Simulation summary

the gas-phase ion-pair formation e⁻ + TaCl4(OiPr) → TaCl3(OiPr)⁺ + Cl⁻ + e⁻ was studied in B2GP-PLYP-D3(BJ)//ωB97X-D3(BJ) (remark: not checked against measurements), where its thermochemical threshold energy at 0 K equals 6.63 eV.